- Bi2Sb2SeS3Te2 (Pm), sheet, 1 layer: PBE+D3(BJ) average electron effective mass 0.11 m₀
- AlGaIn2N4 (Pm): DFT (PBEsol) highest zone-center phonon frequency of the computed cell 681.7 cm⁻¹, ΔH_mix relative to Ga3AlN4 (Pm) and In3AlN4 (Pm) -1.629 meV per atom
- Co2FeMn (Immm): DFT (PBEsol) mean density of states in a window of roughly ±0.2 eV centred on E_F 1.040 states/eV per atom, mean Fermi speed 2.759 10⁵ m/s, spin polarization near the Fermi level -5.86 %, highest spin magnetic moment among all atomic sites 2.709 μB
- cadmium(II) sulfide (CdS) (I-4m2), manganese-for-cadmium substitution (Mn_Cd), 6.25% Mn doping, +2% biaxial strain in the (001) plane: PBEsol+U net spin magnetic moment per cell 5.002 μB, highest spin magnetic moment among all atomic sites 4.522 μB
- pyrochlore La2Ti2O7 (Fd-3m), neutral Ti vacancy, 44-atom cell: DFT (PBEsol) net spin magnetic moment per cell 4 μB, highest spin magnetic moment among all atomic sites 0.375 μB
- TeSe (P4/mmm), (110) surface, 17.2 Å film: PW91 (remark: doubtful) mean density of states in a window of roughly ±0.2 eV centred on E_F 0.607 states/eV per atom
- CdInAlO4 (R3m), (11-20) surface, 5.0 Å film: DFT (PBE) conduction band minimum below the vacuum level 4.47 eV
- FePtSi2 (P2_1): PET-OMat-S (machine-learned potential) lowest Γ-point phonon frequency excluding acoustic modes (imaginary reported as negative) 65.31 cm⁻¹
- SnAsSe3, Ga substituting for Sn in a sheet, 1 in 6: DFT (PBEsol) ΔE_sub 0.46 eV
- AgAu2 (P-3m1): DFT-LDA (remark: doubtful) mean density of states in a window of roughly ±0.4 eV centred on E_F 0.329 states/eV per atom
- Nb2S6Sn (C2/m), two-dimensional structure, 1L: PBE+D3(BJ) average nearest-neighbor distance ⟨d_NN⟩ 2.506 Å, thickness d from the bottommost to the topmost atom 3.866 Å, a-axis length 3.203 Å, lattice parameter b 20.09 Å
- TiGe2O6 (C2), (001) surface, 5.9 Å film: MS2 ionization potential 8.01 eV